First-principles data

Compound; Symmetry; System; Functional; Remark; Result
SnBr2; Pnma; (001) plane strained biaxially by -2.4%; vdW-DF-C09; -; "elastic strain energy 3.632 meV per atom; avg. in-plane stress (+ = tension) -0.849 GPa"
OsNi2Si; Fm-3m; lattice fixed to that of MnNi2Si; r2SCAN; -; "DOS within ~0.2 eV of EF 0.850 states/eV per atom; average band velocity magnitude at EF 2.331 10⁵ m/s; maximum local spin moment 0.000 μB"
InAl2Sb3; P3m1; at 1.5 GPa; GW (G0W0 from LDA); -; calculated energy band gap 1.12 eV
Sb2SeTe2; -; 2D slab; PBEsol; doubtful; electron affinity 4.66 eV